## GdCuO2, (11-20) film, about 7 Å thick (on the ordered crystal's own axes), with Ga for the outermost Gd
HISS results
largest spin moment on one atom: 6.932 μB

## Ag2HgSnS2Se2 (P1)
PBEsol results
volume: 25.6 Å³ per atom

## SnTaVS6 (tin tantalum vanadium sulfide) (Cm)
OFR2 results
remark: doubtful: it includes the strain energy of another functional's geometry
formation energy: -0.87 eV per atom

## HfCu4Zn intermetallic (F-43m), substitutional titanium impurity at the hafnium site, substitution level 1/4
PBEsol results
density of states within about 0.4 eV of the Fermi level: 0.360 states/eV per atom

## Ir2NiCu2Al5 intermetallic (Amm2), (010) surface plane, 8.3 Å thick film
PBEsol results
surface energy: 1.55 J/m²

## NaAgF4 (sodium silver fluoride) (I4/mcm), neutral sodium vacancy, 24-atom supercell, elemental reference states
PBEsol results
formation energy: 6.56 eV

## Ca2SnBiO6 (R3)
mBEEF results
density of states within about 0.4 eV of the Fermi level: 0.207 states/eV per atom

## LaY2Ni9 intermetallic (R-3m)
BEEF-vdW results
remark: doubtful: the average over energy may be far from the value at the Fermi level itself, and can even change the other way
density of states within about 0.4 eV of the Fermi level: 1.002 states/eV per atom

## In6AsSb5 (P1), Cd substituting for In (site 3 of 6), 1 in 18
BEEF-vdW results
remark: doubtful: it includes the strain energy of another functional's geometry
substitution energy: 0.52 eV

## Ba5Nb4O15 (P-3m1), Sc substituting for Nb (3-fold site), 1 in 4
SCAN results
net spin moment of the cell: 2 μB
largest spin moment on one atom: 0.559 μB

## Ba2SrPd intermetallic (Immm), (010) surface plane, 12.1 Å thick film
HSE06 results
work function: 2.24 eV

## Cd2HgO3 (Imm2), (010) surface, 5.4 Å film
HSE06 results
remark: doubtful: it includes the strain energy of another functional's geometry
surface energy: 0.79 J/m²